Simulation summary

r2SCAN+rVV10 run on BaB₂S₄ in I422, #97 finished: density ρ = 3.22 g cm⁻³, crystal binding energy relative to isolated atoms = 5.01 eV atom⁻¹
PBEsol run on Na3AlF6 in R3 finished: density ρ = 2.86 g cm⁻³ [expt.: Na3AlF6 (cryolite, P21/c): density = 3 g/cm³]
r2SCAN run on ThGeO₄ in Ama2, #40, NM calculation finished: density ρ = 7.34 g cm⁻³, crystal binding energy relative to isolated atoms = 6.47 eV atom⁻¹ [expt.: ThGeO4 (scheelite (α), I41/a): density = 7.98 g/cm³ (directly measured density)]
r2SCAN run on CoBe4 in P-3m1 finished: density ρ = 3.59 g cm⁻³, signed distance to the hull of all other phases (positive above) = 227 meV atom⁻¹, crystal binding energy relative to isolated atoms = 3.94 eV atom⁻¹, density of states at the Fermi level = 0.39 per eV per atom
r2SCAN run on Si₂(CN₂)N₂ in Aea2, #41 finished: density ρ = 2.23 g cm⁻³, signed distance to the hull of all other phases (positive above) = 85 meV atom⁻¹, crystal binding energy relative to isolated atoms = 5.93 eV atom⁻¹
r2SCAN+rVV10 run on Ba₃Ir₂H₁₂ in P-3m1, #164 finished: density ρ = 5.94 g cm⁻³, signed distance to the hull of all other phases (positive above) = -65 meV atom⁻¹, crystal binding energy relative to isolated atoms = 3.61 eV atom⁻¹
r2SCAN run on Re₂Si in Pnma, #62 finished: density ρ = 16.12 g cm⁻³, signed distance to the hull of all other phases (positive above) = 19 meV atom⁻¹, crystal binding energy relative to isolated atoms = 6.82 eV atom⁻¹, density of states at the Fermi level = 0.52 per eV per atom
r2SCAN run on KLi₂BO₃ in Amm2, #38 finished: density ρ = 1.81 g cm⁻³, crystal binding energy relative to isolated atoms = 4.92 eV atom⁻¹ [expt.: KLi2BO3 (Pnma): density = 2.2 g/cm³ (single crystal, directly measured density)]
r2SCAN run on ZnSc₂O₄ in R3m, #160 finished: density ρ = 4.24 g cm⁻³
r2SCAN+U run on HgCr₂O₄ in Fd-3m, #227 finished: density ρ = 7.44 g cm⁻³, signed distance to the hull of all other phases (positive above) = 9 meV atom⁻¹ [expt.: density = 7540 kg/m³ (cubic F)]
r2SCAN+rVV10 run on CsKI2F4 in C2/m finished: density ρ = 4.13 g cm⁻³, signed distance to the hull of all other phases (positive above) = 29 meV atom⁻¹, crystal binding energy relative to isolated atoms = 3.04 eV atom⁻¹
r2SCAN run on Ru₂BeO in P3m1, #156 finished: density ρ = 9.12 g cm⁻³, signed distance to the hull of all other phases (positive above) = 143 meV atom⁻¹, crystal binding energy relative to isolated atoms = 6.15 eV atom⁻¹, density of states at the Fermi level = 0.39 per eV per atom